rev-vdW-DF2 predicts that the band of the skeletal bend at CH bonded to two C and Ru (mixed with the antisymmetric Ru-C stretch of CH bonded to two C and Ru; the lower in wavenumber of 2 such; one mode per cell) at the reacting site before the step O-Ru(EtCp)* + N2H4 → O-Ru(NHNH2)* + EtCpH (earlier: Ru(EtCp)(dmpd) binds at O-H and loses dmpd as Hdmpd; dmpd = 2,4-dimethylpentadienyl) on α-cristobalite SiO2(101) with 4.9 single silanols per nm² (1.6 nm² cell) (remark: such values missed their lab check in r2SCAN+rVV10) has a band position (harmonic approximation) of 556 cm-1.